| crystal | symmetry | case | functional | remark | E_form [eV per atom] | observed |
|---|---|---|---|---|---|---|
| YCuMnTe3 | Cmcm | 2D sheet, 1-layer | DFT (LDA) | doubtful: it includes the strain energy of another functional's geometry | -0.5 | - |
| SnW3Se8 | P-3m1 | - | rVV10 | - | -0.1 | - |
| Pt3PdSe8 | R-3m | - | rev-vdW-DF2 | - | -0.3 | - |
| Zr3GeO8 | P-43m | - | SCAN | doubtful: it includes the strain energy of another functional's geometry | -3.4 | - |
| Ta4MoVC6 | C2/m | - | PET-OMAD-S (machine-learned potential) | - | -0.5 | - |
| Ba4Mg5La | P4/mmm | - | hybrid DFT (HSE06) | doubtful: it includes the strain energy of another functional's geometry | -0.1 | - |
| MoCo5 | P-62m | - | DFT (r2SCAN) | doubtful | 0.1 | - |
| TaMo3S4Se4 | Pm | - | r2SCAN+SOC | doubtful: it includes the strain energy of another functional's geometry | -0.9 | - |
| ZnHg3Te4 | Pmn2_1 | - | N12 | doubtful: it includes the strain energy of another functional's geometry | -0.2 | - |
| Al2Ga3Sb3Se3 | Pmm2 | - | DFT (r2SCAN) | - | -0.4 | - |
| RuRh7Pt4 | P-3m1 | - | r2SCAN+SOC | - | 0.0 | - |
| NbO2 | Cmcm | - | DFT (r2SCAN) | doubtful: two programs disagree under PBEsol | -2.6 | NbO2 (I41/a): formation enthalpy = -190 kcal/mol (298 K) |
| In6Al3GaP4As6 | Pm | - | DFT (r2SCAN) | - | -0.4 | - |
| Ta3Nb2Au | Cmmm | - | DFT (LDA) | doubtful: it includes the strain energy of another functional's geometry | -0.1 | - |
| Ba2SrFe2SnO9 | P-3m1 | - | DFT (r2SCAN) | - | -2.3 | - |
| YNi2Cu4 | I4/mmm | - | DFT (LDA) | doubtful: it includes the strain energy of another functional's geometry | -0.2 | - |